formula  symmetry  case  method  electron affinity (EA) [eV]
AgAsO3  C2/m  (110) surface, 12.2 Å film  HSE06  4.93
SrSiAs2(110)  I-42d  t_film = 7.5 Å  HSE06  2.55
magnesium telluride (MgTe)  -  film with its surfaces parallel to the (010) planes, ca. 14 Å thick, outermost tellurium exchanged for selenium  rMGGAC  2.80
Pb3SnS4  P21/m  (010) surface, 8.3 Å film  LDA  3.71
In5PAsSb3(010)  Imm2  t_film = 4.5 Å  optPBE-vdW  4.17
rubidium antimonide (RbSb2)  C2/m  (110) surface plane, t_film = 8.0 Å  HSE06  2.36
FrAt  Pm-3m  (110) surface, 13.2 Å film  r2SCAN  1.89
Sr2Zr2Sb2OF2(100)  I4/mmm  t_film = 4.3 Å  r2SCAN  3.07
beryllium zinc telluride (BeZnTe2)  Cm  (010) surface plane, t_film = 6.2 Å  HSE06  3.69
AcZnAsO(100)  P4/nmm  t_film = 8.3 Å  TASK  1.54
HgZn2S2Se(11-20)  P3m1  t_film = 9.9 Å  PBEsol  4.40
HfSSe  C2/m  sheet, 5 layers  r2SCAN+D3(BJ)  5.14
UO2F2  R-3m  2D sheet, 2-layer  HSE06+D3(BJ)  5.26
SrSbAsO6  P312  (11-20) surface, 5.1 Å film  r2SCAN  3.27
YTlGeBr6  -  film with its surfaces parallel to the (11-20) planes, roughly 14 angstroms thick, using the ordered phase's crystallographic axes, outermost bromine atoms replaced by iodine  PBEsol  3.33
cesium tantalum oxide (Cs3TaO4)  I-42m  (100) surface plane, t_film = 12.2 Å  PBEsol  1.55